Simulation summary

HSE06 run on sinoite (Si2N2O), Cl_{i}, in the energetically most favorable arrangement on its migration route (remark: not checked against measurements) finished: minimum principal component of the elastic dipole tensor, charge state -1, Fermi level at the valence band maximum (positive for expansion) = 10.8 eV, intermediate principal value of the elastic dipole tensor (positive = expansive) for charge state -1, Fermi level at the VBM = 14.1 eV, maximum eigenvalue of the elastic dipole tensor Pij for q = -1 and EF = E_VBM (positive = expansive) = 14.7 eV
DD-r2SCAN run on 3C-SiC in No. 216, (B_{Si}–B_{Si}) defect complex, most stable geometry for each charge state (remark: not checked against measurements) finished: minimum principal component of the elastic dipole tensor, charge state -1, Fermi level at the valence band maximum (positive for expansion) = -17.9 eV, intermediate principal value of the elastic dipole tensor (positive = expansive) for charge state -1, Fermi level at the VBM = -17.2 eV, maximum eigenvalue of the elastic dipole tensor Pij for q = -1 and EF = E_VBM (positive = expansive) = -8.2 eV
r2SCAN run on wurtzite GaN, (As_{N}–V_{N}) defect complex, most stable geometry for each charge state (remark: not checked against measurements) finished: P_min (q = 0), lowest principal value of the elastic dipole tensor Pij (P > 0 for expansion) = 12.9 eV, second-largest principal component of the elastic dipole tensor for charge state 0 (positive if the defect expands the lattice) = 14.3 eV, P1 in the 0 charge state (elastic dipole principal values ordered P1 ≥ P2 ≥ P3, positive for dilatation of the crystal) = 26.6 eV
r2SCAN run on α-Al2O3 in No. 167, H_{i}, most stable geometry for each charge state (remark: not checked against measurements) finished: minimum principal component of the elastic dipole tensor, charge state +1, Fermi level at the valence band maximum (positive for expansion) = -0.8 eV, intermediate principal value of the elastic dipole tensor (positive = expansive) for charge state +1, Fermi level at the VBM = 3.6 eV, maximum eigenvalue of the elastic dipole tensor Pij for q = +1 and EF = E_VBM (positive = expansive) = 12.0 eV